Calculated properties

r2SCAN+D3(BJ)-ATM predicts that the neutral tin vacancy in Sn<sub>2</sub>Pd<sub>13</sub> (space group P-1, triclinic) (supercell size: 30 atoms) has an average DOS within approximately ±0.4 eV of the Fermi level of 1.151 states/eV per atom.